DFT results

formula & space group & theory & average volume per atom [A^3/atom] \\
\hline
Cs2KNaS2 & Ibam & r2SCAN+rVV10 & 32 \\
BaRh₃Si₂ & Imma, #74 & r²SCAN & 17 \\